Computed values

Task: estimate the r2SCAN result for the (100) surface of Tm2ZnS4 in Pnma (ending in Tm over 2 S) (remark: 4f levels left out).
Answer: occupied surface-state energy relative to the VBM 0.35 eV and azimuthally averaged tensile surface stress -2.6 N/m

Q: What does r²SCAN with HSE06 band edges give for the W_Zr defect in hafnium zirconate in #65 (remark: further charges may be stable)?
A: The number of unpaired electrons (q = +2) is 0.00, the number of unpaired electrons (q = +1) is 1, the number of unpaired electrons (q = 0) is 2 and the number of unpaired electrons (q = -1) is 3.

Q: What does CCSD(T) embedded in RPA+ give for diffusion of interstitial Cr in carborundum (3C, 1+ charge state, unpaired electrons: 5) (remark: The region's orbitals weren't clearly set apart from the rest in both structures, so the two regions may not be alike; this method missed its lab check)?
A: The migration energy E_m for 3D transport is 3.19 eV.

Q: What does r²SCAN+U give for a randomly substituted solid solution of YFe0.25Ti0.75O3 in #62?
A: The atomic volume is 11.6 A^3/atom.

Q: What does r²SCAN with HSE06 band edges give for O vacancy in dolomite-type BaTi(BO3)2 in R-3 (in the growth that favours it most) (remark: further charges may be stable; The perfect crystal gains by a distortion that a defect or a carrier set off in another calculation, so it is probably unstable at 0 K, and these numbers are for the undistorted form)?
A: The formation energy for E_F in the middle of the band gap is -1.22 eV.

Q: What does r2SCAN give for a dilute Ga solute in NbVP in Pnma (remark: it replaces P)?
A: The solution energy E_sol at solute saturation is -0.21 eV and the solute misfit volume is 4.2 Å³ per solute atom.

Q: What does r²SCAN+rVV10 give for the dilute limit of Ir doping in copper germanium telluride in #44 (remark: it replaces Ge; with a chemical potential of -0.14 eV for the replaced atom)?
A: The solution enthalpy referenced to the pure solute element is 0.59 eV.

Q: What does r²SCAN+rVV10 give for a random alloy of Bi1.5Tb0.5S3 in Pnma?
A: The formation energy per atom is -0.93 eV/atom.